{"compound": "fluorinated monoclinic HfO2(001) surface with 7.6 bridging F atoms per nm²", "system": "N atom (in H6NSi2; bonded to 2 Si, and to Hf of the surface) of reacted trisilylamine (split into H6NSi2 (on Hf) and SiH3 (on O)), at a coverage of 0.95/nm²", "method": "r²SCAN ΔSCF on r²SCAN+rVV10 geometries", "remark": "not checked against measurements; one of several forms of this termination; the surface is metastable, as it has a lower form; other products may be lower", "core-level N 1s binding-energy shift (relative to N bonded to 3 Si in gaseous SiH3(NSi2H6)) [eV]": -1.57, "initial-state part of the N 1s shift (relative to N bonded to 3 Si in gaseous SiH3(NSi2H6)) [eV]": -0.09, "final-state (screening) part of the N 1s shift (relative to N bonded to 3 Si in gaseous SiH3(NSi2H6)) [eV]": -1.48}
{"compound": "CCHCHCO on Pt(111)", "method": "rev-vdW-DF2", "remark": "this method missed its lab check", "formation energy (against CH4(g), H2O(g) and H2(g)) [eV]": 4.71}